{"formula": "Si₂Cl₆* → SiCl₂SiCl₃* + Cl* on O-precovered, Si-terminated tetragonal MoSi₂(112) (9.7 O/nm²)", "case": "surface cell area 1.24 nm²", "xc": "harmonic transition-state theory on r²SCAN+rVV10//rev-vdW-DF2", "remark": "the same calculation in rev-vdW-DF2 missed its lab check on clean surfaces' barriers; the surface itself rearranges; the layer rearranges into a lower form than its reference; the layer has a lower arrangement that the search missed; counts from the reactant's rearranged layer; the search may have missed a lower arrangement of the layer; may include a further rebuilding of the surface; the barrier may be too low, as DFT didn't follow the whole path", "log10 of the forward rate constant in s⁻¹ (200 °C)": 0.3, "log10 of the forward rate constant in s⁻¹ (300 °C)": 2.6, "log10 of the forward rate constant in s⁻¹ (400 °C)": 4.2, "log10 of the backward rate constant in s⁻¹ (300 °C, per site at unit coverages)": -7.8}
{"formula": "ligand detachment step W(N(CH₃)₂)2(ad) → W(N(CH₃)₂)(ad) + N(CH₃)₂(ad) on the (110) facet of W", "xc": "harmonic transition-state theory on rev-vdW-DF2", "remark": "this method missed its lab check on barriers", "log10 of the forward rate constant in s⁻¹ (200 °C)": 0.0, "log10 of the forward rate constant in s⁻¹ (300 °C)": 2.3, "log10 of the forward rate constant in s⁻¹ (400 °C)": 3.9, "log10 of the backward rate constant in s⁻¹ (300 °C, per site at unit coverages)": 9.0}
{"formula": "breakdown of CH₃C(C)(CH₂)NH₂ already adsorbed on cobalt (0001) into CH₃C(CH₂)NH₂* and adsorbed C", "xc": "harmonic transition-state theory on rev-vdW-DF2", "remark": "this method missed its lab check on barriers", "log10 of the forward rate constant in s⁻¹ (200 °C)": 7.0, "log10 of the forward rate constant in s⁻¹ (300 °C)": 8.0, "log10 of the forward rate constant in s⁻¹ (400 °C)": 8.7, "log10 of the backward rate constant in s⁻¹ (300 °C, per site at unit coverages)": 7.7}
{"formula": "loss of one H atom from adsorbed RuH(PF₂)₂(PF₃)₂ to the Ru(0001) surface, leaving Ru(PF₂)₂(PF₃)₂* and H*", "xc": "harmonic transition-state theory on rev-vdW-DF2", "remark": "this method missed its lab check on barriers; a bond is so stretched that an adsorbate may be little more than its pieces", "log10 of the forward rate constant in s⁻¹ (200 °C)": 13.0, "log10 of the forward rate constant in s⁻¹ (300 °C)": 13.1, "log10 of the forward rate constant in s⁻¹ (400 °C)": 13.1}
{"formula": "Co(PF₃)(a) → Co(a) + PF₃(a) on the (100) face of CoSi exposing both Co and Si", "xc": "harmonic transition-state theory on RPBE//rev-vdW-DF2", "log10 of the forward rate constant in s⁻¹ (200 °C)": 9.8, "log10 of the forward rate constant in s⁻¹ (300 °C)": 10.3, "log10 of the forward rate constant in s⁻¹ (400 °C)": 10.7, "log10 of the backward rate constant in s⁻¹ (300 °C, per site at unit coverages)": 9.6}
{"formula": "Ir(PF₃)(ads) → Ir(ads) + PF₃(ads) on Ir(111)", "xc": "harmonic transition-state theory on RPBE//rev-vdW-DF2", "log10 of the forward rate constant in s⁻¹ (200 °C)": 3.6, "log10 of the forward rate constant in s⁻¹ (300 °C)": 5.1, "log10 of the forward rate constant in s⁻¹ (400 °C)": 6.2, "log10 of the backward rate constant in s⁻¹ (300 °C, per site at unit coverages)": 7.3}
{"formula": "CH₃I* → CH₃* + I* on the Si-terminated NiSi₂(111) surface", "xc": "harmonic transition-state theory on rev-vdW-DF2", "remark": "this method missed its lab check on barriers", "log10 of the forward rate constant in s⁻¹ (200 °C)": 6.0, "log10 of the forward rate constant in s⁻¹ (300 °C)": 7.0, "log10 of the forward rate constant in s⁻¹ (400 °C)": 7.7, "log10 of the backward rate constant in s⁻¹ (300 °C, per site at unit coverages)": -8.8, "log10 of the reaction probability per collision from the gas (300 °C)": -4.9}
{"formula": "the reaction H2O* + F* → HF* + OH* on Cu(111)", "xc": "harmonic transition-state theory on rev-vdW-DF2", "remark": "this method missed its lab check on barriers; a lower minimum lies just before the saddle", "log10 of the forward rate constant in s⁻¹ (200 °C, per site at unit coverages)": 10.7, "log10 of the forward rate constant in s⁻¹ (300 °C, per site at unit coverages)": 11.0, "log10 of the forward rate constant in s⁻¹ (400 °C, per site at unit coverages)": 11.3}